First-principles data

[HSE] interstitial H near the interface of SiO2 on 4H-SiC(11-20), 0.1 Å into the amorphous SiO2 from interface 1, bonded to 1 C at charge +1, bonded to 2 Si at charge -1 (remark: one site in one model): net spin magnetic moment in charge state +1 = 0.00 Bohr magnetons, shortest bond length of the H atom, to C, charge state +1 = 1.105 angstrom, atomic charge of H in the intrinsic atomic orbital basis, charge state +1 = 0.26 e